Calculated properties

With r2SCAN+rVV10, we obtain for a surface O atom (bonded to 3 In, and to Si of the adsorbate; 0.2 Å above the adsorbate-free surface's top heavy atom) beside reacted SiF4 (split into F3Si (on O) and F (on In)) on clean bixbyite In2O3(111) surface (areal coverage of 0.56 per square nanometer) (remark: other products may be lower) a shortest O–In bond of 2.33 Å, a longest O–In bond length of 2.41 Å and an interatomic distance of the O-Si bond (substrate to adsorbate) of 1.61 Å.